At the DFT-LDA level, a 2D form of 2H-tantalum(IV) sulfide (P63/mmc, #194) (1-layer) shows a formation energy of -1.26 eV/atom.

At the r2SCAN meta-GGA level, In2GaAl3N6 (P31m) shows a formation energy of -0.88 eV/atom.